DFT results

## Mg6TeS5 (Cm)
LDA results
remark: doubtful
harmonic average of the effective mass of holes over crystal directions: 0.947 mₑ

## SnPb3S3Se (#8)
r2SCAN results
calculated E_gap: 0.5 eV

## Ge2Si3 (#194)
r2SCAN results
density of states within about 0.2 eV of the Fermi energy: 0.333 states/eV per atom

## anti-CdCl2-type Y2C, under biaxial strain of +0.8% in the (0001) plane
optB88-vdW results
density of states within about 0.2 eV of the Fermi energy: 0.934 states/eV per atom
⟨v_F⟩: 2.093 10⁵ m/s
energy relative to the unstrained structure: 1.599 meV per atom
⟨σ_∥⟩ (tension positive): 1.453 GPa

## Y2In2GaN5 (#166), under biaxial strain of -1.5% in the (10-10) plane
r2SCAN+SOC results
volume: 13 Å3/atom

## In2B3P5 (Imm2)
PET-OMAD-S (machine-learned potential) results
lowest Γ-point phonon frequency excluding acoustic modes (imaginary reported as negative): 49.85 cm-1

## Cu2CdGeS2Se2 (#42)
r2SCAN results
E_f: -0.5 eV atom⁻¹

## BaCdCu (#187)
r2SCAN results
E_f: -0.1 eV atom⁻¹

## MgIn2Cl4 (C2/m)
r2SCAN results
static dielectric constant ε_0: 15

## BeCd3S2Se2 (#160)
optB86b-vdW results
volume: 24 Å3/atom

## TaIrSi (#216)
evGW0@r2SCAN results
calculated E_gap: 1.2 eV

## MgCd2Se2Te (#44)
PET-OMat-S (machine-learned potential) results
volume: 31 Å3/atom

## Si3Ge11 (R3m)
PET-OMAD-S (machine-learned potential) results
bulk modulus B: 69 GPa

## Na2Ag2TiSe4 (#21)
MACE-MPA-0 (machine-learned potential) results
remark: without LO-TO splitting
highest Γ-point phonon frequency: 288 cm-1

## Y2NiCu (#38)
MACE-MPA-0 (machine-learned potential) results
volume: 21 Å3/atom

## TiCoAgCu (P4mm), at 8 GPa
PBEsol results
in-plane ρλ product: 9.483 10⁻¹⁶ Ω m²
ρλ product along [001]: 25.71 10⁻¹⁶ Ω m²

## Bf-TiB
r2SCAN results
bulk modulus B: 214 GPa

## WS (P-6m2)
r2SCAN results
E_f: 0.2 eV atom⁻¹

## CaSnTe2 (#123)
vdW-DF3-opt2 results
volume: 32 Å3/atom

## In2BiSbS4 (#10)
HSE06 results
calculated E_gap: 0.0 eV

## Sr2CaPbTe4 (#10), +1% strain applied along the [001] axis
PBEsol results
energy relative to the unstrained structure: 0.482 meV per atom
σ (uniaxial, tension positive): 0.453 GPa

## KLaO2 (#194)
SevenNet-l3i5 (machine-learned potential) results
E_f: -2.7 eV atom⁻¹

## Cs2AuBr (#166)
SevenNet-0 (machine-learned potential) results
remark: without LO-TO splitting
highest Γ-point phonon frequency: 59 cm-1

## SrPdAl3 (#107), +1.12% [001]/[110] shear strain
r2SCAN results
density of states within about 0.2 eV of the Fermi energy: 0.416 states/eV per atom
energy relative to the unstrained structure: 0.337 meV per atom
τ: 0.475 GPa